{"compound": "MnHfF6", "space_group": "R-3", "system": "(10-10) surface, 6.7 Å film", "method": "HISS", "ionisation energy [eV]": 9.41}